Computed values

TaScN2O (space group Ima2) by MACE-MPA-0 (machine-learned potential) (remark: doubtful) => frequency of the highest optical mode at Γ in the computed cell 900.6 1/cm
stannite silver zinc tin sulfide, Se-on-Ag substitution (Se_Ag), 1 out of 10 by LDA (remark: doubtful: it includes the strain energy of another functional's geometry) => substitution energy 1.96 eV
(010)-oriented Pt3S2Se2Te2 surface (space group Cm), 7.7 Å thick by LDA (remark: doubtful: it includes the strain energy of another functional's geometry) => E_surf 1.19 J/m^2
Pd2PTe3 (space group P-3m1) by MACE-MPA-0 (machine-learned potential) => E_f -0.21 eV per atom
tetradymite-type Sb2SeTe2, Mo-on-Sb substitution (Mo_Sb), 1 out of 14 by mBEEF => calculated HOMO-LUMO gap 0.139 eV
La2CrO6 (space group C2/c), (001) surface, 16.0 Å film by r2SCAN+rVV10 => ionization energy 5.18 eV
CdGaAsS (space group R3m) by B1WC => calculated band gap E_g 1.35 eV
(11-20)-oriented CuYSi surface (space group P-6m2), 8.1 Å thick by PET-OMat-S (machine-learned potential) => E_surf 1.50 J/m^2
Ag3CoTi4 (space group P4/mmm) by r2SCAN => lattice parameter a 2.914 Å, lattice constant c 15.26 Å, density 7.357 g/cm^3, mean nearest-neighbour (NN) spacing 2.770 Å, avg. distance from Ti to its 12 NNs 2.847 Å
SnTi2N (space group P63/mmc) by r2SCAN => E_f -1.17 eV per atom
Ni9Ti2Sb (space group P4/mmm), Pb-on-Sb substitution (Pb_Sb), 1 out of 4 by rev-vdW-DF2 => density of states N(E) averaged over approximately E_F ± 0.4 eV 0.464 states/eV per atom
BiSr2F2, (101) thin film, film thickness ~8 Å, plane indexed on the ordered lattice, Cl replacing the outermost F atoms by PBEsol => mean nearest-neighbour (NN) spacing 2.669 Å, vertical height h between the lowest and highest atoms 7.510 Å, nearest-neighbor distance between a substituted site and the rest of the film 2.811 Å